First-principles data

[r2SCAN] Ca2Ag7AuP4 (Pm) (remark: doubtful: the cell and its end members may not have kept one structure): energy relative to the composition-weighted average of CaAg4P2 and CaAu4P2 in their P42/mnm forms = -4.234 meV/atom
[MS-B86bl] monoclinic Ca2Ag3Au5P4 (Pm) (remark: doubtful: it includes the strain energy of another functional's geometry): energy relative to the composition-weighted average of CaAg4P2 and CaAu4P2 in their P42/mnm forms = -21.98 meV/atom